DFT results

DFT (r2SCAN) predicts that Te(Ti) in titanium disulfide (space group I4₁/amd) (1-in-8 replacement) has an a-axis length of 7.051 Å, a unit-cell edge length c of 9.927 Å, a mean distance between the dopant and its 6 nearest neighbours of 2.589 Å and a relative variation of the volume per atom of 4.461 %.